Computed values

According to r²SCAN+U, Sr₃YCrO₆ (strontium yttrium chromium oxide) (space group R-3c) has a bulk modulus of 116 GPa. At the r2SCAN level, Sc₈PTe₄Se₃ (space group R-3m) shows a bulk modulus of 77 GPa. According to r2SCAN, Ba₃Lu₂O₅Se (space group P4/mmm) has a bulk modulus of 79 GPa. According to r2SCAN, Rh₂MnGa intermetallic (space group Fm-3m) has a bulk modulus of 199 GPa.